Calculated properties

cubic intermetallic CeAgCd$_2$ (space group No. 225), neutral V$_{\mathrm{Ce}}$ defect, 32-atom cell, from the pure elements | MACE-MPA-0 (machine-learned potential) | ΔE$_f$: 0.2 eV
monoclinic Sn$_4$GeTe$_5$ (space group No. 12), neutral V$_{\mathrm{Sn}}$ defect (site 2 of 2), 30-atom cell, from the pure elements | SCAN (remark: doubtful: it includes the strain energy of another functional's geometry) | ΔE$_f$: 0.4 eV
tetragonal SrFe$_2$PAs (space group No. 107), neutral V$_{\mathrm{Sr}}$ defect, 25-atom cell, from the pure elements | PET-OMat-S (machine-learned potential) | ΔE$_f$: 2.6 eV
tetragonal intermetallic Hf$_{12}$ZrAl$_3$ (space group No. 123), neutral V$_{\mathrm{Hf}}$ defect (site 1 of 5), 32-atom cell, from the pure elements | r²SCAN+D3(BJ)-ATM+SOC (remark: doubtful: it includes the strain energy of another functional's geometry) | ΔE$_f$: 2.7 eV
hexagonal FrNiBr$_3$ (francium nickel bromide) (space group No. 194), neutral V$_{\mathrm{Fr}}$ defect, 30-atom cell, from the pure elements | r²SCAN+rVV10 (remark: doubtful: it includes the strain energy of another functional's geometry) | ΔE$_f$: 5.1 eV
rhombohedral intermetallic Fe$_7$Ni (space group No. 166), neutral V$_{\mathrm{Fe}}$ defect (site 3 of 4), 32-atom cell, Fe-rich | DFT (PBEsol) | ΔE$_f$: 1.8 eV
triclinic Nb$_3$Te$_5$ (niobium telluride) (space group No. 1), neutral V$_{\mathrm{Te}}$ defect (site 7 of 10), 32-atom cell, Te-rich | DFT (PBEsol) | ΔE$_f$: 2.9 eV
Hf3Rh4In (space group R-3m), neutral Hf-on-Rh antisite (8-fold site), 32-atom cell, from the pure elements | TM (remark: doubtful: it includes the strain energy of another functional's geometry) | ΔE$_f$: 2.5 eV